First-principles data

With ωB97M-V//ωB97X-D3(BJ), we obtain for gaseous NiBr2 (name: nickel dibromide) (remark: not checked against measurements) a VIE of 10.72 eV and an EA_adiab of 3.14 eV.